First-principles data

HfCl4···SiH(NH2)3 reactant complex on the gas-phase pathway to HfHCl3 + SiCl(NH2)3, singlet; second reactant: a molecular model of a hydride on nitride; surface modeled: silicon nitride
functional: PW6B95-D3(BJ)//ωB97X-D3(BJ)
remark: not checked against measurements
enthalpy at 298 K with respect to the infinitely separated reactants: -148.6 kJ/mol

pre-reaction complex of the gas-phase ligand exchange Rh(CH2CHCH2)3 + AlH(CH3)2 → RhH(CH2CHCH2)2 + Al(CH2CHCH2)(CH3)2, S = 0
functional: r2SCAN-D4//ωB97X-D3(BJ)
remark: not checked against measurements
enthalpy at 298 K with respect to the infinitely separated reactants: -39.3 kJ/mol

post-reactive complex for MoCl5 + SiH(NH2)3 → MoHCl4 + SiCl(NH2)3 (gas phase), doublet; second reactant: a molecular model of a hydride on nitride; surface modeled: silicon nitride
functional: PBE0-D3(BJ)//ωB97X-D3(BJ)
remark: not checked against measurements
enthalpy at 298 K with respect to the infinitely separated reactants: -147.1 kJ/mol

reactant adduct of the vapor-phase abstraction step HfI4 + CH3 → HfI3 + CH3I, calculated as a doublet
functional: PW6B95-D3(BJ)//ωB97X-D3(BJ)
remark: not checked against measurements; strong spin-orbit coupling is left out
enthalpy at 298 K with respect to the infinitely separated reactants: -21.0 kJ/mol

MoO2Br2···Si(NH2)(OSiH3)3 reactant complex on the gas-phase pathway to MoO2(NH2)Br + SiBr(OSiH3)3, singlet; second reactant: a molecular model of an amino group on oxide; surface modeled: silicon oxynitride
functional: PBE0-D3(BJ)//ωB97X-D3(BJ)
remark: not checked against measurements
enthalpy at 298 K with respect to the infinitely separated reactants: -76.8 kJ/mol

the reactant complex of the gas-phase oxidative addition Rh(Me-amd)(CO) + HCl → RhH(Me-amd)Cl(CO), singlet; Me-amd: N,N'-dimethylacetamidinate
functional: PW6B95-D3(BJ)//ωB97X-D3(BJ)
remark: not checked against measurements
enthalpy at 298 K with respect to the infinitely separated reactants: -62.1 kJ/mol

prereactive complex in the gas-phase abstraction reaction of O atoms with SiH(CH3)3 forming Si(CH3)3 and OH, triplet electronic state
functional: ωB97M-V//ωB97X-D3(BJ)
remark: not checked against measurements
enthalpy at 298 K with respect to the infinitely separated reactants: -6.4 kJ/mol

gas-phase complex formed between Al(CH3)3 and cyclic OSiH2OSiH2 before they react to yield Al(OSiH2OSiH2CH3)(CH3)2, singlet; second reactant: a molecular model of a siloxane ring of two Si; surface modeled: silica
functional: r2SCAN-D4//ωB97X-D3(BJ)
remark: not checked against measurements
enthalpy at 298 K with respect to the infinitely separated reactants: -79.2 kJ/mol